DFT results

When DB_Si (Si2O back-bond configuration) with added Cl near the SiO<sub>2</sub>/Si(001) interface (1.3 Å into the Si from interface 1) is calculated with HISS (remark: one site in one model; the site was built around H, so may be tight; a lower structure may be missing; not checked against measurements), the passivation reaction energy (negative if exothermic) exchanging atoms with Cl2 molecules (Fermi level at mid-gap of Si) is -3.13 eV and the passivation reaction energy (negative if exothermic) from HCl, releasing 1/2 H2 (Fermi level at mid-gap of Si) is -2.11 eV. When a C dangling bond (backed by three Si) with added Cl near the interface of Al2O3 on 4H-SiC(0001) (1.1 Å into the 4H-SiC from interface 2, the C face, (000-1), of 4H-SiC against Al2O3) is calculated with HISS (remark: one site in one model; the site was built around H, so may be tight; a lower structure may be missing; the passivant doesn't stay bonded at the defect; the defect moves or rebonds away from this site; its depth differs with its charge; not checked against measurements), the passivation reaction energy (negative if exothermic) exchanging atoms with Cl2 molecules (Fermi level at mid-gap of 4H-SiC) is -0.11 eV and the passivation reaction energy (negative if exothermic) from HCl, releasing 1/2 H2 (Fermi level at mid-gap of 4H-SiC) is 0.91 eV. When an N vacancy with added Cl near the Al<sub>2</sub>O<sub>3</sub>/Al<sub>0.25</sub>Ga<sub>0.75</sub>N(0001) interface (1.5 Å into the Al0.25Ga0.75N from interface 1, the Ga face, (0001), of Al0.25Ga0.75N against Al2O3) is calculated with HISS (remark: one site in one model; the defect moves or rebonds away from this site; not checked against measurements), the passivation reaction energy (negative if exothermic) exchanging atoms with Cl2 molecules (Fermi level at mid-gap of Al0.25Ga0.75N) is -0.94 eV and the passivation reaction energy (negative if exothermic) from HCl, releasing 1/2 H2 (Fermi level at mid-gap of Al0.25Ga0.75N) is 0.08 eV. When a Ge dangling bond (backed by two Ge and one Si) with added Cl near the interface of SiO2 on relaxed Si0.25Ge0.75(001) (0.5 Å into the Si0.25Ge0.75 from interface 2) is calculated with hybrid DFT (HSE06) (remark: one site in one model; the site was built around H, so may be tight; a lower structure may be missing; not checked against measurements), the passivation reaction energy (negative if exothermic) exchanging atoms with Cl2 molecules (Fermi level at mid-gap of Si0.25Ge0.75) is -1.56 eV and the passivation reaction energy (negative if exothermic) from HCl, releasing 1/2 H2 (Fermi level at mid-gap of Si0.25Ge0.75) is -0.58 eV.